DFT results

According to r2SCAN+rVV10, a single adsorbed cobalt atom on (111)-oriented gold strained 1.5% in biaxial tension has an energy change for site exchange with a surface atom of -0.392 eV.

At the r2SCAN+rVV10 level, a single Mn adatom on Al(100) shows an energy change for site exchange with a surface atom of -0.298 eV.

At the r2SCAN+rVV10 level, an individual Cu atom on the (100) surface of Ag shows an energy change for site exchange with a surface atom of -0.041 eV.